Calculated properties

Compound  Case  Theory  Remark  Reaction energy for passivation with N2 and O2 molecules as sources and sinks of atoms (negative if exothermic), EF at mid-gap of amorphous InGaZnO4 [eV]
O vacancy with 2 of its neighboring O swapped for 2 N, near the a-Al2O3/a-InGaZnO4 interface  0.4 Å into the amorphous Al2O3 from interface 2  HSE  one site in one model; includes a wider rearrangement of the stack; an unsure charge correction; a lower structure may be missing; a nearby site is lower; a lower state of another sort isn't counted; not checked against measurements  5.56